Task: estimate the r2SCAN+rVV10 result for hexagonal Ti(0001)/rhombohedral As(0001).
Answer: interfacial work of separation 2.86 J/m2, shortest interfacial contact distance 2.47 Å and ΔΦ (Ti relative to As) 0.39 eV

Q: What does r2SCAN with HSE06 band edges give for the H-terminated diamond(100)/La interface (remark: this method failed its lab check)?
A: The E$_c$ − E$_F$ at the interface is 3.63 eV and the E$_F$ − E$_v$ at the interface is 1.67 eV.

Task: estimate the DFT-r2SCAN result for crystalline Ru$_3$Re in contact with Al$_2$O$_3$, with 2 O/nm² at the interface (remark: a learned potential made the glass).
Answer: Φ$_m$ of the separated electrode 5.229 eV and ideal work of separation with unrelaxed surfaces 1.280 J/m2

Q: What does DFT-r2SCAN give for BeAu on InAlP2(110)?
A: The interface energy per unit area is 0.75 J/m2.

Q: What does DFT-r2SCAN give for the InGaP$_2$(110)/GdSi interface?
A: The interface energy per unit area is -1.02 J/m2.

Q: What does DFT-r2SCAN give for the SiGe/SiO$_2$ interface (remark: a learned potential made the glass; this method failed its lab check)?
A: The dielectric layer mass density is 2.308 g/cm^3 and the gate dielectric optical permittivity ε$_{opt}$ is 2.179.

Task: estimate the DFT-r2SCAN result for substitutional Sb on the Si site at the Er$_3$Si$_5$(11$\bar{2}$1)/Si(001) interface (1.69×10¹⁴ per cm²) (remark: a nearly equal site gives another shift; a lone dopant may differ; an idealized interface; this method failed its lab check).
Answer: electron barrier change due to interface doping, Φ$_{Bn}$(doped) − Φ$_{Bn}$(clean) -0.37 eV

Q: What does r2SCAN+rVV10 give for hexagonal InN(11$\bar{2}$0)/orthorhombic Sr$_2$In$_2$O$_5$(100)?
A: The shortest interfacial contact distance is 2.01 Å and the interfacial dipole energy is -0.13 eV.

Q: What does r2SCAN+rVV10 give for I-42d CdSnAs2(110) on I-42d AgInSe2(110) (remark: not checked against measurements)?
A: The valence band offset (CdSnAs$_2$ relative to AgInSe$_2$) is 0.30 eV and the conduction band offset (CdSnAs$_2$ relative to AgInSe$_2$) is -0.03 eV.

Task: estimate the r2SCAN+rVV10 with HSE06 band edges result for P-3m1 La2O3(0001) on P63mc InN(10-10).
Answer: valence band offset (La$_2$O$_3$ relative to InN) -1.30 eV and conduction band offset (La$_2$O$_3$ relative to InN) 3.29 eV

Q: What does DFT-HSE06 give for C49-TiSi$_2$(131)/Si(111):As_Si, interface site (1.3×10¹⁴ per cm²) (remark: an idealized interface; the same calculation in r2SCAN failed its lab check)?
A: The electron barrier change due to interface doping, Φ$_{Bn}$(doped) − Φ$_{Bn}$(clean) is -0.23 eV.

Task: estimate the r2SCAN with HSE06 band edges result for TiC on ZnO(10-10) (remark: this method failed its lab check).
Answer: E$_c$ − E$_F$ at the interface -0.36 eV and E$_F$ − E$_v$ at the interface 2.86 eV

Task: estimate the r2SCAN+rVV10 result for ZnGa$_2$O$_4$(001) covered by TiAl(101).
Answer: interfacial separation 1.59 Å

Q: What does DFT-HSE06 give for Bi substituting for Si at the β-Si$_3$N$_4$/Si(111) interface (1.95×10¹⁴ per cm²) (remark: a nearly equal site gives another shift; an idealized interface; this method failed its lab check)?
A: The E(Si site, interior of Si) − E(main interface site) is 0.60 eV, the energy at the substitutional site in the third Si atomic layer relative to the main interface site is -0.02 eV, the energy difference ΔE for Si-site substitution in the first Si atomic layer, measured from the main interface site is 0.00 eV and the E$_{bulk}$ − E$_{interface}$ for a substitutional dopant on the Si site of β-Si$_3$N$_4$, with E$_{interface}$ taken at the main interface site is 6.75 eV.

Q: What does r2SCAN+rVV10 with HSE06 band edges give for rhombohedral Ba$_3$W$_2$O$_9$(01$\bar{1}$2)/orthorhombic Ta$_3$N$_5$(001)?
A: The valence band offset (Ba$_3$W$_2$O$_9$ relative to Ta$_3$N$_5$) is -2.40 eV and the conduction band offset (Ba$_3$W$_2$O$_9$ relative to Ta$_3$N$_5$) is 0.29 eV.

Task: estimate the r2SCAN+rVV10 result for R3m BaTiO3(11-20) on R-3m CaCN2(11-20).
Answer: interfacial work of separation 1.20 J/m2, shortest interfacial contact distance 2.16 Å and interfacial dipole energy 0.58 eV

Q: What does r2SCAN with HSE06 band edges give for the α-Ga$_2$O$_3$(0001)/ErGa$_2$ interface (remark: this method failed its lab check; 4f levels left out)?
A: The E$_c$ − E$_F$ at the interface is 0.01 eV and the E$_F$ − E$_v$ at the interface is 4.61 eV.

Task: estimate the r2SCAN+rVV10 result for cubic NdSe(100)/cubic CdS(100).
Answer: shortest interfacial contact distance 2.74 Å and interfacial dipole energy -3.71 eV

Task: estimate the r2SCAN with HSE06 band edges result for the ZnO(10$\bar{1}$0)/Ta$_2$Co interface (remark: this method failed its lab check).
Answer: E$_c$ − E$_F$ at the interface -0.51 eV and E$_F$ − E$_v$ at the interface 3.01 eV

Q: What does r2SCAN+rVV10 give for B2 ErMg(110)/orthorhombic InGaN$_2$(100) [wurtzite (11-20)]?
A: The shortest interfacial contact distance is 2.10 Å and the interfacial dipole energy is 0.06 eV.

Task: estimate the r2SCAN+rVV10 result for rock-salt HoAs(100)/rhombohedral MgB$_9$N(0001).
Answer: shortest interfacial contact distance 2.15 Å and interfacial dipole energy -0.22 eV

Q: What does r2SCAN with HSE06 band edges give for largely disordered IrPb in contact with Al$_2$O$_3$ (remark: a learned potential made the glass; doubtful)?
A: The E$_F$ − E$_v$ at the interface is 4.137 eV.

Task: estimate the r2SCAN+rVV10 result for rhombohedral Sb$_2$Te$_3$(0001)/monoclinic In$_2$Ge$_2$O$_7$(010).
Answer: interfacial work of separation 0.51 J/m2, shortest interfacial contact distance 2.88 Å and interfacial dipole energy -0.80 eV

Q: What does r2SCAN+rVV10 with HSE06 band edges give for cubic La(111)/cubic CeO$_2$(111) (remark: this method failed a lab check: a barrier's change between two metals on one substrate)?
A: The E$_c$ − E$_F$ at the interface is 0.70 eV and the E$_F$ − E$_v$ at the interface is 2.78 eV.